DFT results

Calculations on Mg2AlGe (magnesium aluminum germanide) [P21/m] with DFT (r2SCAN) yield an imaginary part of the interband dielectric function at 0.5 eV of 28, an imaginary part of the interband dielectric function at 0.75 eV of 33, an imaginary part of the interband dielectric function at 1 eV of 32, an imaginary part of the interband dielectric function at 1.25 eV of 34, an imaginary part of the interband dielectric function at 1.5 eV of 37 and an imaginary part of the interband dielectric function at 2 eV of 44.